Simulation summary

1. tetragonal ordered Ba₀.₂₅Ca₀.₇₅MgPH (I4mm): AM05 (remark: doubtful: it includes the strain energy of another functional's geometry) energy of mixing from BaMgPH and CaMgPH in the P4/nmm structure 12.77 meV/atom